First-principles data

Crystal, Symmetry, Case, Method, Result
Cs3Rb3H3BrCl2, Cm, -, r2SCAN+D3(BJ)-ATM, electron effective mass 0.51 m0
TaRuIrCu, Pmmm, -, SOGGA, volume per atom 13.9 A^3/atom
BiSO₃F, "P2₁/m, No. 11", -, r2SCANh, theoretical band gap Eg 4.38 eV
In₂BiSbSe₄Te₂, "Cm, No. 8", -, r2SCAN+D3(BJ), volume per atom 28.6 A^3/atom
YSc₂In₃Te₆, "C2/m, No. 12", -, SevenNet-0 (machine-learned potential), lowest optical-branch frequency at the BZ center (negative for an imaginary mode) 29.44 cm-1
La₂In₃Sn, "Cm, No. 8", -, AM05, density of states within about 0.2 eV of the Fermi energy 0.664 states/eV per atom
CsK2ScP2O8, P-3m1, "+2.4% uniaxial strain along [11-20], other dimensions held", r²SCAN, mean nearest-neighbour (NN) spacing 1.873 Å; d_min(Sc–first shell) 2.090 Å; longest Sc–X distance (X = first-shell neighbor) 2.128 Å
Sr2Au3Ge, R-3m, +0.75% biaxial strain in the (0001) plane, WC, density of states within about 0.2 eV of the Fermi energy 0.407 states/eV per atom